CdCuBS₃ (Cc); DD-RSH-CAM with spin-orbit coupling; calculated excess of the least direct gap over the band gap by DD-RSH-CAM 0.40 eV
VO2F (P63/m); DD-RSH-CAM; calculated excess of the least direct gap over the band gap by DD-RSH-CAM 0.19 eV
Cs2WO4 (C2/m); DD-RSH-CAM with spin-orbit coupling; calculated excess of the least direct gap over the band gap by DD-RSH-CAM 0.05 eV
Hf₄Zn₄Cd₂Ba₇O₂₁ (Cmmm); DD-RSH-CAM with spin-orbit coupling; calculated excess of the least direct gap over the band gap by DD-RSH-CAM 1.00 eV